First-principles data

Formula; Space group; Case; Method; Remark; Result
ordered Mg0.75Zn0.25La; P4/mmm; neutral Zn_La (14-fold site), supercell size: 32 atoms; GGA-PBEsol; -; electronic DOS in a window of about ±0.4 eV centered on the Fermi energy 1.015 states/eV per atom
Al2ScYN4(11-20) surface; R3m; thickness t = 4.7 Å; HSE06; -; "mean NN distance 1.949 Å; z_max − z_min of the slab's atomic positions 3.828 Å; smallest interatomic separation 1.853 Å"
MnScGe; P4/nmm; -; PET-OMat-S (machine-learned potential); -; bulk modulus K 102 GPa
Au2RhNb2(110) surface; Immm; thickness t = 9.3 Å; HSE06; doubtful: it includes the strain energy of another functional's geometry; surface energy 1.75 J m⁻²
Pb4O2SBr2; C2/m; -; r2SCAN+rVV10; -; atomic volume 25.2 Å³/atom
Ag5Au(110) surface; P4/mmm; thickness t = 8.2 Å; AM05; -; WF 4.13 eV
La3PSe2(010) surface; C2/m; thickness t = 19.1 Å; mBEEF; -; electronic DOS in a window of about ±0.2 eV centered on the Fermi energy 0.531 states/eV per atom
La2ScAg; P4mm; (110) surface, 15.1 Å film; r²SCAN; -; surface energy 0.79 J m⁻²
NiNbAs; -; (100) thin film, ca. 9 Å thick; HSE06; -; computed band gap 0.00 eV
InAlGa2P3Sb; Pm; -; r²SCAN; -; "mh* (harmonic average over directions) 0.175 m₀; modulus of rigidity (Hill average) 41.89 GPa; VRH-averaged elastic modulus E 105.3 GPa; InGa3P3Sb–InAl3P3Sb mixing energy (Pm endmembers as reference) -14.21 meV atom⁻¹; Poisson's ratio (Voigt–Reuss–Hill average) 0.257; empirically predicted hardness HV 6.326 GPa"
ZnScY2; P4mm; Ca_Y (next to 1 Sc, 8 Y and 4 Zn), substitution level 1/16; r²SCAN; -; "lattice parameter along the a axis 3.469 Å; c 8.669 Å; mean distance between the dopant and its 13 nearest neighbours 3.452 Å; volume change per atom 0.373 %"
BiCa2KO5; Immm; -; GGA-PBEsol; -; atomic volume 15.4 Å³/atom
Nb8CN3; P-3m1; -; GGA-PBEsol; -; electronic DOS in a window of about ±0.4 eV centered on the Fermi energy 0.413 states/eV per atom
SrPt2CuGa; I-4m2; -; SevenNet-0 (machine-learned potential); without LO-TO splitting; highest Γ-point phonon frequency 169 cm^-1
Mo4S5Se2Te; -; Sb_Se (site 2 of 2) in a sheet, substitution level 1/8; GGA-PBEsol; doubtful; EA 5.02 eV
In7P6As; Cm; -; HSE06; -; "lattice parameter along the a axis 18.27 Å; length of lattice vector b 4.195 Å; c 10.27 Å; β angle of the conventional unit cell 112.0 deg"